Computed values

| compound | space group | case | functional | remark | result |
|---|---|---|---|---|---|
| Ga4ScZr | Imm2 | Ta_Sc, doped with 12.5% tantalum | HISS | - | density of electronic states g(E) within roughly 0.4 eV on either side of the Fermi level 0.262 states/eV per atom |
| La5As4Sb | Immm | Te substituting for As (site 1 of 2), 1 in 12 | r²SCAN | - | density of electronic states g(E) within roughly 0.4 eV on either side of the Fermi level 0.143 states/eV per atom |
| A15 SnV3 | - | Ti_V, substitution level 1/24 | HSE06 | - | density of electronic states g(E) within roughly 0.4 eV on either side of the Fermi level 0.879 states/eV per atom |
| CCr2Ga MAX phase | P63/mmc | Pb_Ga, doped with 12.5% lead | HSE06 | doubtful: the cell isn't fully relaxed | density of electronic states g(E) within roughly 0.4 eV on either side of the Fermi level 0.317 states/eV per atom; spin polarization near the Fermi level 2.19 %; total spin moment per cell 42.7 Bohr magnetons; highest spin moment of any atom 2.828 Bohr magnetons |
| ordered NbAs0.5P0.5 | Imm2 | - | rMS-RPBEl | - | density of electronic states g(E) within roughly 0.4 eV on either side of the Fermi level 0.253 states/eV per atom |
| hexagonal B2Nb | - | Al_B, doped with 2.78% aluminum | BEEF-vdW | - | density of electronic states g(E) within roughly 0.4 eV on either side of the Fermi level 0.352 states/eV per atom |
| GaLaRh | P63/mmc | Vac_La×, periodic cell with 24 atoms | HSE06 | doubtful: the average over energy may be far from the value at the Fermi level itself, and can even change the other way | density of electronic states g(E) within roughly 0.4 eV on either side of the Fermi level 0.576 states/eV per atom |
| Ga3Hf3Sb3Ti7 | P-62m | Ti_Sb×, periodic cell with 32 atoms | PBEsol | - | density of electronic states g(E) within roughly 0.4 eV on either side of the Fermi level 0.837 states/eV per atom |